K$_2$SiN$_2$ (space group Ibam) by r2SCAN meta-GGA → B$_0$ 47 GPa
RbBiO$_2$ (space group C2/c) by r2SCAN meta-GGA → B$_0$ 28 GPa
dicalcium germanate (Ca$_2$GeO$_4$) (space group P-3m1) by r2SCAN meta-GGA → B$_0$ 88 GPa
wurtzite boron monophosphide by r2SCAN+rVV10 → B$_0$ 172 GPa [experimental value: BP (F-43m): bulk modulus 173 GPa]